First-principles data

At the r²SCAN+rVV10 level, Ge3Ir2Te3 (space group No. 148) shows a crystal density of 9.05 g/cm3, an energy relative to competing phases of -34 meV per atom and a cohesion energy of 4.75 eV/atom.

According to spin-polarised G0W0@HSE06 (with r²SCAN+U's spin-orbit coupling added), Ag3Mn(NO3)F6 (space group P1) (start: HSE06) has a SOC-corrected G₀W₀ bandgap (HSE06 starting point) of 4.33 eV, a CBM spin splitting (G0W0+SOC, HSE06 starting point) of 0.74 eV and an onset of unoccupied d states measured from E_C (G0W0+SOC, HSE06 starting point) of 0.00 eV.

At the r²SCAN level, LaGaTeO6 (space group No. 163) shows a formation energy per atom of -2.24 eV/atom.

At the r²SCAN level, TiMoSi2 (space group Pmc21) (no spin) shows an atomic volume of 14.2 A^3/atom.